Simulation summary

At the DFT-LDA level, Li5AgCu4 (Cmmm, No. 65) (uniaxially strained by -2.25% along [100], zero transverse strain) shows a density of states within about 0.2 eV of the Fermi energy of 0.292 states/eV per atom. According to TPSS, Mo4WRu (P4/mmm, No. 123) has a density of states within about 0.2 eV of the Fermi energy of 0.998 states/eV per atom. At the r2SCAN meta-GGA level, L12 TiAl3 shows a density of states within about 0.2 eV of the Fermi energy of 0.558 states/eV per atom, a mean magnitude of the group velocity on the Fermi surface of 5.277 10⁵ m/s, a polarization-averaged intraband plasma energy of 6.041 eV and a bulk resistivity × MFP, directional mean of 9.342 10⁻¹⁶ Ω m². At the r2SCAN meta-GGA level, W3Mo (P4/mmm) shows a density of states within about 0.2 eV of the Fermi energy of 0.463 states/eV per atom, a mean magnitude of the group velocity on the Fermi surface of 6.462 10⁵ m/s, a Voigt–Reuss–Hill shear modulus of 150.8 GPa, an aggregate Young's modulus Y (VRH) of 389.0 GPa, an elastic tensor component C11 of 503.9 GPa and an elastic tensor component C12 of 226.7 GPa. At the DFT-LDA level, Al5Ge3 (P1) (on the lattice of Si5Ge3) shows a density of states within about 0.2 eV of the Fermi energy of 0.480 states/eV per atom. At the r2SCAN+rVV10+SOC level, LaScNi4In2 (P-6m2, No. 187) (at the lattice parameters of LaYNi4In2) shows a density of states within about 0.2 eV of the Fermi energy of 0.650 states/eV per atom. At the PBEsol+SOC level, TaW2Ti2 (I4/mmm, No. 139) (at the lattice parameters of TaW2Mo2) shows a density of states within about 0.2 eV of the Fermi energy of 1.293 states/eV per atom. At the SG4 level, NbSiAs (P4/nmm, No. 129) ((110) in-plane biaxial strain of -1%) shows a density of states within about 0.2 eV of the Fermi energy of 0.192 states/eV per atom, an E_strain of 4.595 meV/atom and a mean in-plane stress σ_∥ (positive = tensile) of -4.500 GPa. At the HSE06 hybrid DFT level, AgGePSe (R3m, No. 160) shows a density of states within about 0.2 eV of the Fermi energy of 0.057 states/eV per atom. According to AM05, Ni2WCu (P4/mmm, No. 123) has a density of states within about 0.2 eV of the Fermi energy of 0.568 states/eV per atom and a mean magnitude of the group velocity on the Fermi surface of 4.142 10⁵ m/s. According to DFT-LDA, K2SrIn (P4/mmm, No. 123) has a density of states within about 0.2 eV of the Fermi energy of 1.177 states/eV per atom. At the r2SCAN meta-GGA level, MnAgZnIn (P4mm, No. 99) (uniaxially strained by -2.25% along [110], zero transverse strain) (remark: doubtful) shows a density of states within about 0.2 eV of the Fermi energy of 0.361 states/eV per atom and a spin polarization P close to the Fermi level of -35.09 %. According to N12, AuAgSn (F-43m, No. 216) has a density of states within about 0.2 eV of the Fermi energy of 0.374 states/eV per atom and a mean magnitude of the group velocity on the Fermi surface of 10.89 10⁵ m/s. According to OFR2, Hf4CN (I-4m2, No. 119) has a density of states within about 0.2 eV of the Fermi energy of 0.382 states/eV per atom. At the MS2 level, LaYInZn (F-43m, No. 216) shows a density of states within about 0.2 eV of the Fermi energy of 0.830 states/eV per atom and a mean magnitude of the group velocity on the Fermi surface of 2.816 10⁵ m/s. At the r2SCAN meta-GGA level, ScAu4In (Cmmm, No. 65) shows a density of states within about 0.2 eV of the Fermi energy of 0.331 states/eV per atom, a polarization-averaged intraband plasma energy of 4.995 eV and a bulk resistivity × MFP, directional mean of 14.80 10⁻¹⁶ Ω m².